## [Sr(C2HO4)(H2O)6]⁺ dissolved in water, dodecahedral, singlet, ligand bound by 2 carboxyl O, protonated at carboxyl O; ligand, in any protonation state: oxalate
ωB97M-V/SMD//B3LYP-D4 with no outer waters results
lowest Wiberg bond order from Sr to the ligand's carboxyl O: 0.04
highest Wiberg bond order from Sr to the ligand's carboxyl O: 0.06
Wiberg bond order from Sr to water: 0.05